First-principles data

## monoclinic Si2CO6 (C2), +2% uniaxial strain along [010], other dimensions held
SevenNet-l3i5 (machine-learned potential) results
ΔE vs. the undeformed cell: 2.052 meV per atom
tension-positive uniaxial stress: 3.084 GPa